When dissolved Hf in RuTi in Pm-3m (rich limits set by the pure elements or spontaneous vacancies, ignoring other compounds) is calculated with PBEsol on r²SCAN geometries (remark: the same calculation in r2SCAN missed its lab check; may not be converged with the cell's size; this route is in doubt), the Ru-rich equilibrium activation enthalpy of diffusion via V_Ru, with its most stable site as the zero of energy is 10.32 eV and the Ti-rich equilibrium activation enthalpy of diffusion via V_Ru, with its most stable site as the zero of energy is 5.79 eV. When the reaction AlH(acac)* → AlH* + acac* on Al/Cu-terminated θ-CuAl2(101) (acac: acetylacetonate) is calculated with optB88-vdW//rev-vdW-DF2 (remark: this method puts whole depositions too far uphill), the reaction energy for separately adsorbed reactants and products is 0.92 eV. When gaseous Si(NC4H8) (name: (pyrrolidino)silicon) is calculated with G0W0@ωB97X-D3(BJ)//ωB97X-D3(BJ) (remark: not checked against measurements), the ionisation energy of occupied level 13, counted from the highest, degenerate levels grouped is 19.5 eV, the ionisation energy of occupied level 14, counted from the highest, degenerate levels grouped is 19.9 eV, the ionisation energy of occupied level 15, counted from the highest, degenerate levels grouped is 20.0 eV, the ionisation energy of occupied level 16, counted from the highest, degenerate levels grouped is 23.5 eV, the ionisation energy of occupied level 17, counted from the highest, degenerate levels grouped is 24.3 eV and the ionisation energy of occupied level 18, counted from the highest, degenerate levels grouped is 28.4 eV. When the reaction MoH2Cp2* → MoH2(cyclo[CCHCHCHCH])(Cp)* + H* on Mo(110) precovered with 10.3 CO per nm² (simulation cell of 1.75 nm² in the surface plane) is calculated with harmonic transition-state theory on r²SCAN+rVV10//rev-vdW-DF2 (remark: the same calculation in rev-vdW-DF2 missed its lab check on clean surfaces' barriers; the barrier may be far too high, as the path may not begin at the reactant's lowest pose; any barrier to entering the layer is left out; may be too fast, as any rise to the separated fragments isn't counted), the log10 of the probability of reaction per impinging gas molecule at 300 °C, provided the layer does not block it is 0.0. When a Ga atom (neighbours O at 1.82, 1.82, 1.87 and 1.87 Å; nearest metal Ga at 2.88 Å; 3.35 Å from the defect) at interstitial H (charge +1; as a hydroxyl; nearest metals Ga at 2.5 Å, Ga at 2.6 Å, In at 2.7 Å, Ga at 3.2 Å and Ga at 3.4 Å) in amorphous indium-gallium oxide (1:5 In:Ga) is calculated with HSE06 ΔSCF on r²SCAN geometries (remark: not checked against measurements; a learned potential made the glass; includes a lasting rearrangement of the glass; without the cell's charged background, about 0.2 eV higher per unit of positive charge), the E<sub>B</sub>(Ga 2p) − ⟨E<sub>B</sub>(Ga 2p, defect-free film)⟩ is 0.20 eV. When the boron-carbon pair (B<sub>Si</sub>–C<sub>Si</sub>) in beta-silicon nitride in #176 (overall spin moment 1 μB when the defect charge is -2, 0 μB when it is -3) is calculated with DD-r²SCAN (remark: the pair isn't bound at some charges; such values missed their lab check), the energy released on relaxing charge state -2 from the equilibrium geometry of charge state -3 to its own is 2.76 eV and the energy released on relaxing charge state -3 from the equilibrium geometry of charge state -2 to its own is 2.08 eV. When a Cl atom (in CH3AlCl; bonded to Al, and to Cu of the surface) of reacted AlMe2Cl (split into CH3AlCl (on Cu and O) and CH3O (with O from the slab, with no bond to the surface)) on bare Cu<sub>2</sub>O(111) surface (adsorbate coverage of 0.81 per nm²) is calculated with r²SCAN ΔSCF on r²SCAN+rVV10 geometries (remark: its lab check passed, but had no case like this; another termination may be more stable; the surface is metastable, as it has a lower form; other products may be lower), the E<sub>B</sub>(Cl 2p3/2) (adsorbate-free surface E<sub>vac</sub> = 0, calibrated to one experimental line) is 204.84 eV. We ran HSE06 on O interstitial near the amorphous HfO<sub>2</sub>/amorphous In<sub>3</sub>GaZn<sub>2</sub>O<sub>8</sub> interface (1.0 Å into the amorphous HfO2 from interface 1, bonded to 2 Hf + 1 O + 1 Zn at charge +2, bonded to 1 Hf + 1 In + 1 Zn at charge -2, Fermi level at the VBM of amorphous In3GaZn2O8, against O2 molecules) (remark: one site in one model; not checked against measurements) and found that its ΔH<sub>f</sub> (q = +1) is -0.40 eV, its ΔH<sub>f</sub> (q = 0) is 0.71 eV, its ΔH<sub>f</sub> (q = -1) is 2.69 eV and its ΔH<sub>f</sub> (q = -2) is 3.90 eV. When I bound to the Ti vacancy in dititanium nitride in #136 is calculated with PBEsol on rescaled r²SCAN geometries (remark: not checked against measurements; the lowest interstitial has a host atom off its site, which may take a high barrier to reach; in the undisturbed crystal it would dissolve less, bind to vacancies more strongly and perhaps move faster; the small cell strains the interstitial, raising its energy), the log₁₀ c<sub>v</sub> for 50% I trapping at 100 °C (c<sub>v</sub> in vacancies per host atom) is -75.8, the log₁₀ c<sub>v</sub> for 50% I trapping at 400 °C (c<sub>v</sub> in vacancies per host atom) is -42.2 and the log₁₀ c<sub>v</sub> for 50% I trapping at 800 °C (c<sub>v</sub> in vacancies per host atom) is -26.7. We ran r2SCAN on Ag on Zr's site in Pb2ZrTiO6 in R3m (remark: the spin is unsure) and found that its local magnetic moment on the Ag atom in charge state 0, within its PAW sphere is 0.28 Bohr magnetons and its local magnetic moment on the Ag atom in charge state -2, within its PAW sphere is 0.44 Bohr magnetons. We ran LDA + Kubo-Greenwood on PBEsol geometries on randomly distributed Ge_Ir substitutional defects in iridium in #225 (c = 2.9/100 per lattice site, no phonons, direction-averaged) and found that its electrical resistivity in the T → 0 limit is 12.2 micro-ohm cm and its residual resistivity per unit defect concentration is 4.2 μΩ cm per % of sites. When an O atom (bonded to 2 In, 1 Ga and 1 Zn; 3.18 Å from the defect) at interstitial H (charge +1; as a hydroxyl; nearest metals Ga at 2.5 Å, In at 2.7 Å, In at 3.0 Å, Zn at 3.0 Å and Ga at 3.1 Å) in amorphous multicomponent oxide with In, Ga and Zn cations in a mole ratio of 1:2:1 is calculated with r2SCAN (remark: such values missed their lab check; a learned potential made the glass), the ¹⁷O quadrupolar coupling constant C_Q is 2.35 MHz and the asymmetry η<sub>Q</sub> of the quadrupole coupling tensor is 0.27. We ran LAK on r²SCAN geometries on an O atom (bonded to 1 In and 2 Ga at 1.84 to 2.22 Å) in amorphous multicomponent oxide with In, Ga and Zn cations in a mole ratio of 3:1:1 (melt-quench model no. 8, without defects) (remark: such values missed their lab check; a learned potential made the glass) and found that its ¹⁷O quadrupolar coupling constant C_Q is 4.21 MHz. We ran LAK on r²SCAN geometries on an O atom (bonded to 1 In and 2 Ga; 1.95 Å from the defect) at interstitial H (charge +1; as a hydroxyl; nearest metals Ga at 2.5 Å, In at 2.6 Å, Ga at 2.7 Å, In at 2.9 Å and Ga at 2.9 Å) in amorphous multicomponent oxide with In, Ga and Zn cations in a mole ratio of 2:3:1 (remark: such values missed their lab check; a learned potential made the glass) and found that its ¹⁷O quadrupolar coupling constant C_Q is -4.71 MHz. When the reaction Si-H* + ZnEt2 → Si-ZnEt* + C2H6 (ligand exchange on a hydrogen-ended surface) on 4H-SiC(0001) with 1 ML H (one per top Si) (periodic cell with a 0.98 nm² cross section) is calculated with r²SCAN+rVV10 (remark: on the hexagonally stacked one of this polytype's two terraces), the ΔZPE (adsorbed reactants → transition state) is -0.06 eV, the zero-point energy correction to the transition-state energy relative to the separated reactants is -0.04 eV, the ZPE correction to the pre-reaction adsorption energy is 0.01 eV and the ZPE correction to the reaction energy from separated reactants to separated products is 0.06 eV. When the Si(CH<sub>2</sub>SiH<sub>3</sub>)(OH)<sub>2</sub>-NHSiH<sub>3</sub> + 2 HF reaction (aqueous, Si-N cleavage, SiCN cluster model) (reactants plus 3 explicit H2O, preformed etchant complex conc. 1 M, associative mechanism) is calculated with B3LYP-D4/C-PCM (remark: this method missed its lab check; ωB97M-V's Si-N barriers are far below those from measured etch rates), the Gibbs free energy rise ΔG (25 °C, between the two barrier-defining points of ωB97M-V) is 40.6 kJ mol⁻¹. When a Zn atom (neighbours O at 1.92, 1.92 and 1.93 Å; H at 1.70 Å; nearest metal In at 2.97 Å; 1.7 Å from the defect) at interstitial H (charge -1; as H on metal; nearest metals Zn at 1.7 Å, In at 1.9 Å, In at 2.3 Å, In at 3.1 Å and In at 3.4 Å) in amorphous indium-zinc oxide (5:1 In:Zn) is calculated with LAK ΔSCF on r²SCAN geometries (remark: not checked against measurements; a learned potential made the glass; usually not the lowest form at this charge; without the cell's charged background, about 0.2 eV higher per unit of positive charge), the E<sub>B</sub>(Zn 2p) − ⟨E<sub>B</sub>(Zn 2p, defect-free film)⟩ is -0.32 eV. We ran HSE06 on B on Si's site with added H near the interface of pseudomorphic Si0.75Ge0.25 on Si(001) (d<sub>int</sub> = 3.4 Å (in Si<sub>0.75</sub>Ge<sub>0.25</sub>, from interface #1)) (remark: one site in one model; shallow levels aren't counted) and found that its equilibrium defect charge state across the full band gap of Si<sub>0.75</sub>Ge<sub>0.25</sub> is 0.00 e. When cleavage of SiH<sub>2</sub>Cl<sub>2</sub>* into SiH<sub>2</sub>Cl* + Cl* on a NiSi<sub>2</sub>(111) slab terminated by Si and pre-covered by 7.8 CO per nm² (simulation cell of 1.15 nm² in the surface plane) is calculated with rev-vdW-DF2 (remark: this method missed its lab check on clean surfaces' barriers; the layer has a lower arrangement that the search missed; counts from the reactant's rearranged layer; the top may be too high, as its layer is in a higher form than the reactant's; the layer is metastable), the transition-state level on the energy profile, with the gas-phase reactant as zero is 0.33 eV and the change in transition-state energy from the clean surface, with both energies relative to the gas is 0.11 eV. When CH<sub>3</sub>F/C54-TiSi<sub>2</sub>(131) (Si/Ti-terminated, axis convention a < b < c) is calculated with rev-vdW-DF2 (remark: this method missed its lab check), the adsorption energy E<sub>ads</sub> (negative = bound) is -0.80 eV and the energy of formation from CH<sub>4</sub>(g), HF(g) and H<sub>2</sub>(g) is 0.31 eV. When the band of the scissor of SiH2 bonded to C and Si (one mode per cell) at the reacting site after the step SiH3CH3(g) → SiH2CH3* + H* (at the two atoms of one dimer (bare Si and bare Si)) on clean Si<sub>0.25</sub>Ge<sub>0.75</sub>(001)-2×1 (lateral cell size 2.5 nm²) is calculated with rev-vdW-DF2 (remark: the product may have lower forms), the harmonic frequency is 900 cm⁻¹. When BP in F-43m (in tension along [111], other stresses relaxed) is calculated with r2SCAN, the energy relative to the unstrained structure at 1% tensile strain is 1.6 meV per atom, the energy relative to the unstrained structure at 2.5% tensile strain is 9.4 meV per atom, the energy relative to the unstrained structure at 5% tensile strain is 35.6 meV per atom, the energy relative to the unstrained structure at 7.5% tensile strain is 76.0 meV per atom, the energy relative to the unstrained structure at 10% tensile strain is 127.8 meV per atom and the energy relative to the unstrained structure at 12.5% tensile strain is 187.7 meV per atom. When gaseous GeMe2Br (name: bromodimethylgermanium) is calculated with binary-encounter-Bethe (BEB) theory on G0W0 levels//ωB97X-D3(BJ) (remark: not checked against measurements), the total ionisation cross section σ<sub>ion</sub> for 10 eV electrons is 0.273 Å², the total ionisation cross section σ<sub>ion</sub> for 12 eV electrons is 1.15 Å², the total ionisation cross section σ<sub>ion</sub> for 15 eV electrons is 3.12 Å², the total ionisation cross section σ<sub>ion</sub> for 20 eV electrons is 6.78 Å², the total ionisation cross section σ<sub>ion</sub> for 30 eV electrons is 11.4 Å² and the total ionisation cross section σ<sub>ion</sub> for 50 eV electrons is 14.5 Å². We ran RPBE on strontium fluoride in #225 (fluorite lattice, pulled along [111], free to deform laterally and in shear) (remark: not checked against measurements) and found that its nominal tensile strain at the stress maximum is 12.5 %. When an O atom (bonded to 4 Zn; 3.51 Å from the defect) at an O vacancy (charge 0; the missing O was bonded to 4 Zn; nearest metals Zn at 1.5 Å, Zn at 1.5 Å, Zn at 1.9 Å, Zn at 2.4 Å and Zn at 3.4 Å) in amorphous Ga-Zn oxide (Ga:Zn = 1:5) is calculated with LAK on r²SCAN geometries (remark: such values missed their lab check; a learned potential made the glass), the ¹⁷O quadrupolar coupling constant C_Q is 2.90 MHz. When the reaction Pt(CH3)2(cod)(g) + 10 (CH3)2NNH2(g) → Pt(s) + 10 CH3NCH2(g) + 10 HCN(g) + 19 H2(g) (cod: 1,5-cyclooctadiene) is calculated with optB88-vdW//rev-vdW-DF2 (remark: this method missed its lab check, putting depositions too far uphill), the reaction energy (electronic) is 17.81 eV, the reaction free energy ΔG(T = 200 °C, p<sub>i</sub> = 1 bar for each gas) is -6.82 eV, the reaction free energy ΔG(T = 300 °C, p<sub>i</sub> = 1 bar for each gas) is -10.85 eV and the reaction free energy ΔG(T = 400 °C, p<sub>i</sub> = 1 bar for each gas) is -14.93 eV. We ran PBE0-D3(BJ)/SMD//B3LYP-D4 on the aqueous cleavage of the Si-C bond of Si(OH)2F-CH2SiH3 (a cluster model of SiC or SiCO) by F⁻ with NH4⁺ (reactants plus 3 explicit H2O, preformed etchant complex conc. 1 M, associative mechanism) (remark: this method missed its lab check) and found that its ΔG<sub>RC</sub> relative to isolated reactants (T = 25 °C) is 1.3 kJ mol⁻¹, its G(TS1) − G(separated reactants) for Si–F formation at 25 °C is 32.4 kJ mol⁻¹, its Gibbs free energy change for forming the intermediate adduct from the separated reactants at 25 °C is 18.5 kJ mol⁻¹, its ΔG of TS2 vs. separated reactants (Si–C cleavage + H transfer, 25 °C) is 144.3 kJ mol⁻¹ and its Gibbs free energy of the product complex relative to the separated reactants at 25 °C is -67.1 kJ mol⁻¹. We ran rev-vdW-DF2 on scission of CHOH* into CH* and OH* on Al-terminated ZrAl<sub>3</sub> (110) in the D0₂₃ (ZrAl3-type) structure (remark: this method missed its lab check) and found that its activation barrier relative to the adsorbed reactant is 0.17 eV. When a Ga atom (bonded to 4 O; 2.52 Å from the defect) at interstitial H (charge -1; as a hydroxyl; nearest metals Ga at 2.4 Å, Ga at 2.5 Å, Ga at 2.5 Å, Ga at 2.6 Å and Zn at 2.6 Å) in amorphous Ga-Zn oxide (Ga:Zn = 5:1) is calculated with r2SCAN (remark: such values missed their lab check; a learned potential made the glass; metals trap two of the electrons; includes a lasting rearrangement of the glass), the ⁷¹Ga NMR quadrupolar coupling parameter C_Q is 17.0 MHz and the asymmetry η<sub>Q</sub> of the quadrupole coupling tensor is 0.16. When the magnesium-yttrium pair (Mg<sub>Zr</sub>–Y<sub>Zr</sub>) in m-zirconia (lowest-energy configuration for each charge state) is calculated with HSE06 (remark: the supercell may bias an open shell's anisotropy; not checked against measurements), the rate of change of formation energy with (001) in-plane biaxial tensile strain at charge 0 is -87 meV/% and the ∂E<sub>form</sub>/∂ε for [100] uniaxial loading with free lateral relaxation, tensile strain positive, charge 0 is -67 meV/%. We ran r2SCAN on Mn-doped InAs (F-43m, 5.6×10²⁰ cm⁻³, 3.12% of In sites substituted) (host at its undoped r2SCAN+rVV10 lattice constants, with regularly spaced neutral dopants) (remark: the same calculation in HSE06 missed its lab check) and found that its SOC correction to m*<sub>opt</sub> for the undoped host with rigid bands filled to the same hole density is 24 %. We ran RPBE//rev-vdW-DF2 on the reaction Ru(Me-amd)2(CO)2* → Ru(CH3NC(CH3)NCH2)(Me-amd)(CO)2* + H* on Ru(0001) precovered with 5.7 NH per nm² (1.59 nm² cell, Me-amd: N,N'-dimethylacetamidinate) and found that its transition-state level on the energy profile, with the gas-phase reactant as zero is 1.47 eV.